| Formula | Symmetry | Case | Functional | Result |
|---|---|---|---|---|
| tetragonal PbCdSe₂ | #123 | at 1.5 GPa | DFT (LDA) | density of electronic states g(E) within roughly 0.2 eV on either side of the Fermi level 0.180 states/eV per atom; average Fermi velocity 6.232 10⁵ m/s |
| orthorhombic Si₂CSn | #25 | at 12 GPa | r2SCAN+rVV10 | theoretical band gap E_g 0.00 eV |